With PBEsol, we obtain for Zn2GeSiN4 in Pc (+1.5% biaxial strain in the (001) plane) an a-axis length of 5.186 Å, a cell length b of 5.422 Å, a c of 8.121 Å, a density ρ of 5.424 g/cm^3, a mean nearest-neighbour distance of 1.840 Å and a shortest Ge–X distance (X in the first shell) of 1.856 Å. With r2SCAN, we obtain for cubic NbN in Fm-3m an electronic DOS in a window of about ±0.2 eV centered on the Fermi energy of 0.448 states/eV per atom. Calculations on HgSiSb2 in P4/mmm with MACE-MPA-0 (machine-learned potential) yield an average volume per atom of 28 Å^3/atom. Calculations on orthorhombic W₂O₃S₃ in Cmm2 with HSE06 (remark: doubtful: the step to a band edge, which was taken from another method's bands, may not hold here) yield a calculated bandgap energy of 0.0 eV.